First-principles data

wurtzite AlN with Lu on 16.7% of the cation sites, stress-free, one quasi-random Al40Lu8N48 cell, lowest unconstrained path found for polarization reversal in 48 formula units by HSE06 on r2SCAN+rVV10 geometries (remark: not checked against measurements) → switching barrier 71.6 meV per formula unit
Ag [#225], Fe solute–vacancy exchange jump into a neighboring Ag site, d = 2.9 Å, Δ(x, y, z) = (0, 0.5, 0.5) in fractional coordinates by r²SCAN (remark: not checked against measurements) → energy barrier 0.61 eV
Zr(NEtMe)4 adsorbed on amorphous Al2O3 with 7.2 OH per nm², coverage 0.45 per nm², reacted: ZrC12H33N4 (with H from the surface, on O) by r2SCAN+rVV10 (remark: not checked against measurements; one small patch, and a learned potential made the glass; the surface is metastable, as it has a lower form; other products may be lower) → reactive adsorption energy from the gas (negative if exothermic) -2.59 eV
gaseous AlCl2(OSiMe3)⁺, doublet, cation of: dichloro(trimethylsiloxo)aluminium by ωB97X-D3(BJ) → shortest Al-Cl distance (center to ligand) 2.041 Å, longest Al-Cl distance (center to ligand) 2.059 Å, Al-O distance 1.709 Å, Cl-Al-Cl angle 128 degrees, smallest Cl-Al-O angle 113 degrees, largest Cl-Al-O angle 119 degrees
GaInO4Zn [#10], nitrogen–nitrogen defect pair (N_{O}–N_{O}), Ga and Zn ordered in rows, charge -1, C1 symmetry, local vibrational mode: the highest of 2 by PBEsol at r2SCAN's lattice (remark: its lab check passed, but had no case like this) → harmonic wavenumber 708 cm-1
Si(100)-(2×1), with one H on each dimer atom, reaction SiCl4 → SiCl3* + Cl* (opening one of the surface's Si-Si bonds), 1.18 nm² cell by HSE06-D3(BJ)//r2SCAN+rVV10 (remark: r2SCAN+rVV10 missed its lab check on barriers; other bonds change too) → activation barrier (from the adsorbed state) 2.07 eV, transition-state energy (relative to the separated reactants) 1.62 eV
gas-phase addition pathway from RuOF4 + NH3 to Ru(NH2)(OH)F4 by ωB97M-V//ωB97X-D3(BJ) (remark: not checked against measurements; spin-contaminated) → reaction enthalpy at 298 K -20.0 kJ/mol, Gibbs energy of reaction at 100 °C and 1 bar 21.2 kJ/mol, Gibbs energy of reaction at 200 °C and 1 bar 31.7 kJ/mol, Gibbs energy of reaction at 300 °C and 1 bar 41.8 kJ/mol, Gibbs energy of reaction at 400 °C and 1 bar 51.5 kJ/mol
S on the Si site at the (110) twin boundary in MnP-type NiSi, with 2.94 solute atoms per square nanometre by r²SCAN → shortest S-Ni distance 2.22 Å, shortest S-Si distance 2.62 Å, Bader charge of the S solute -0.70 e, expansion normal to the boundary, relative to the clean one 0.04 Å
a-InGaZnO (In:Ga:Zn = 2:2:1), O atom (bonded to 2 In and 1 Ga; 1.49 Å from the defect) at interstitial H (charge -1; as a hydroxyl; nearest metals In at 2.5 Å, In at 2.7 Å, Ga at 2.8 Å, In at 2.8 Å and In at 2.9 Å) by r²SCAN (remark: such values missed their lab check; a learned potential made the glass; metals trap two of the electrons, and in HSE06 such forms are almost never as stable as charge +1) → quadrupole coupling C_Q of ¹⁷O 3.28 MHz, field-gradient asymmetry η 0.84
layered hexagonal phase of AlN with an erbium cation fraction of 8.33%, constrained to stay flat, zero stress, one Al44Er4N48 special quasirandom structure (SQS) by r2SCAN+rVV10 (remark: not checked against measurements) → lattice constant a 3.346 Å, lattice constant c 4.234 Å
gaseous SiF2(OtBu), name: (tert-butoxo)difluorosilicon by r2SCAN-D4//ωB97X-D3(BJ) (remark: not checked against measurements) → vertical ionization energy 8.90 eV, adiabatic ionization energy 7.53 eV, vertical electron affinity 0.84 eV, adiabatic electron affinity 1.73 eV, anion vertical detachment energy 2.63 eV
gaseous SiMe3(CH2Ph), name: (benzyl)trimethylsilane by PBE0-D3(BJ)//ωB97X-D3(BJ) (remark: not checked against measurements) → vertical ionization energy 8.19 eV, adiabatic ionization energy 7.78 eV
HCl on aminated monoclinic HfO2(001) bearing 3.8 nm⁻² bridging NH2 and 3.8 nm⁻² bridging OH, adsorbed as the whole molecule, 0.95 per square nanometre by r2SCAN+rVV10 (remark: not checked against measurements; the surface is metastable, as it has a lower form; at best metastable, as a reacted form is lower in r2SCAN+rVV10) → adsorption energy (negative if bound) -0.34 eV
single Mo adatom on one layer of pseudomorphic Pd on Cu(100) by GGA-PBEsol (remark: not checked against measurements; the adatom is metastable, as it's lower once it enters or rearranges the surface; the adatom is partly embedded, or the surface buckles under it; probably depends on the cell's size; functionals disagree on its spin; the added element's arrangement is assumed) → hopping diffusion barrier in the easiest direction 0.499 eV, barrier for exchange with a surface atom 0.498 eV
orthorhombic (Pca2_1) Hf0.5Zr0.5O2(111) ferroelectric capacitor with Ru(0001) electrodes at zero bias, 6 cation planes thick, ordered alloy, hcp Ru strained to fit the film, abrupt single-domain model, polarization counted from cubic fluorite, with 1 O removed for each outermost cation at its top interface, polarized away from the top interface by TASK on r2SCAN+rVV10 geometries (remark: not checked against measurements) → out-of-plane electric field in the film (negative if it opposes the polarization) 3.3 MV/cm
the gas-phase ion-pair formation e⁻ + SiCl2(OtBu) → SiCl2⁻ + OtBu⁺ (rearranged) + e⁻ by ωB97M-V//ωB97X-D3(BJ) (remark: not checked against measurements) → thermochemical threshold energy at 0 K 7.71 eV